Calculated properties

| Compound | Case | Theory | Remark | Adsorption energy before reaction (negative if bound) [eV] |
|---|---|---|---|---|
| hydroxylated α-cristobalite SiO₂(101) with 4.9 single silanols per nm² | reaction O-SiHCl2* + OH → O-SiHCl(OH)* + Cl (ligand's substitution by a radical; following O-H* + SiHCl3 → O-SiHCl2* + HCl; the grafted Si is bonded to one O of the surface), surface cell area 1.63 nm² | ωB97M-V//r²SCAN+rVV10 with a CCSD(T) cluster correction | not checked against measurements; an electron probably moves on adsorption; the surface has already gained unpaired spins | -0.90 |